First-principles data

Task: estimate the r²SCAN result for AgZnAlTe3 (space group P1).
Answer: volume 30.1 Å³ per atom

Task: estimate the PBEsol result for tetragonal antiperovskite Cr3NAs(100) (7.9 Å thin film) (remark: doubtful: the cells may be in different spin or electronic states, so their differences needn't come from the stated change).
Answer: work function 3.40 eV

Q: What does r²SCAN give for ordered Sc2CS0.5Se0.5(11-20) (space group P-6m2) (8.6 Å thin film)?
A: The calculated band gap is 0.54 eV.

Q: What does PBEsol give for the V_Cu^0 defect in Ir4CuGa3 (space group I4/mmm) (32-atom supercell, referenced to the pure elements)?
A: The formation energy is 0.99 eV.

Q: What does PBEsol give for La2STe2(010) (space group Cmc21) (8.8 Å thin film)?
A: The electron affinity is 2.62 eV.

Q: What does r²SCAN give for the V_In^0 defect (6-fold site) in AuAg4In7 (space group Amm2) (24-atom supercell, referenced to the pure elements)?
A: The formation energy is 0.75 eV.

Task: estimate the LDA result for Sb substituting for Pt (next to 3 Pt and 3 Te) in Pt2Te3 (space group R-3m) (1 in 16) (remark: doubtful: it includes the strain energy of another functional's geometry).
Answer: substitution energy 1.16 eV

Q: What does r2SCANh give for Sr2Sc2Ag2TeSe5 (space group Cm)?
A: The onset of strong absorption (10 per μm) is 2.834 eV, the reflectance at 589 nm is 25.23 %, the refractive index at 589 nm is 3.017, the extinction coefficient at 589 nm is 0.078, the refractive index at 193 nm is 2.134 and the extinction coefficient at 193 nm is 1.606.